compound & system & functional & remark & result \\
\hline
Si(100)-(2×1) with mixed OH/H termination, one OH and one H on every dimer, all OH on a common side of the row & etch step (*Si)2(*SiH)Si(OH) + HF(g) → (*Si)(*SiH)SiF(OH) + *SiH (HF breaking the Si-Si back bond), periodic surface cell, 1.18 nm² in area & r2SCAN+rVV10 & - & zero-point correction to the activation barrier (from the adsorbed state) -0.15 eV; zero-point correction to the transition-state energy (relative to the separated reactants) -0.05 eV; zero-point correction to the adsorption energy before reaction 0.09 eV; zero-point correction to the reaction energy (from the separated reactants to the product) 0.02 eV \\
α-cristobalite SiO2(101) with 4.9 single silanols per nm² & etch step (*CH2)2(*O)SiF + HF(g) + H2O(g) → (*CH2)(*O)SiF2 + *CH3 + H2O(g) (HF breaking the Si-C back bond, with H2O as the proton's relay; CH2 in place of two of the site's O neighbours), 1.63 nm² cell & r2SCAN+rVV10 & - & zero-point correction to the activation barrier (from the adsorbed state) -0.10 eV; zero-point correction to the transition-state energy (relative to the separated reactants) 0.09 eV; zero-point correction to the co-adsorption energy of both molecules before reaction 0.19 eV; zero-point correction to the reaction energy (from the separated reactants to the separated products) 0.12 eV \\
pristine (101) facet of anatase TiO2 & etch step *OH + *OH → *O + H2O(g) (H2O forming from OH and a neighbouring OH; once the site has reacted with 2 HCl), periodic surface cell, 1.16 nm² in area & r2SCAN+rVV10 & the initial surface may have a lower form & zero-point correction to the activation barrier -0.07 eV; zero-point correction to the reaction energy (to the separated products) -0.07 eV \\
Ge-terminated Si(001)-(2×1), clean apart from the reaction site, with Ge as the top atomic layer & reaction Cl* + H* → HCl(g) (recombinative desorption) at the two atoms of one dimer (Ge-Cl and Ge-H), slab model with a 2.36 nm² lateral cell & r2SCAN+rVV10 & - & zero-point correction to the activation barrier -0.08 eV; zero-point correction to the reaction energy (to the separated products) -0.06 eV \\
Ge(100)-(2×1) with each dimer carrying OH on one atom and H on the other, OH always on the same side of the row & reaction O-H* + WF6 → O-WF5* + HF (first ligand exchange), slab model with a 1.28 nm² lateral cell & r2SCAN+rVV10 & - & zero-point correction to the activation barrier (from the adsorbed state) -0.12 eV; zero-point correction to the transition-state energy (relative to the separated reactants) -0.05 eV; zero-point correction to the adsorption energy before reaction 0.07 eV; zero-point correction to the reaction energy (from the separated reactants to the separated products) -0.07 eV \\
β-Si3N4(0001) bearing 6.0 NH2 groups and 6.0 NH groups per nm² & reaction N-H* + B2H6 → N-B2H5* + H2 (first ligand exchange), slab model with a 1.50 nm² lateral cell & r2SCAN+rVV10 & other bonds change too; the saddle covers only a later part of the step & zero-point correction to the activation barrier (from the start of the path) -0.19 eV; zero-point correction to the transition-state energy (relative to the separated reactants) -0.10 eV \\